Calculated properties

At the HSE06 at r²SCAN's lattice level, a N_As-Si_As pair in ZB GaAs (charge -1, Cs symmetry) shows a N–Ga separation averaged over 4 neighbours of the defect's nitrogen atom (64-site supercell, single-k-point sampling) of 2.077 Å and a Si–Ga separation averaged over 4 neighbours of the defect's silicon atom (64-site supercell, single-k-point sampling) of 2.396 Å.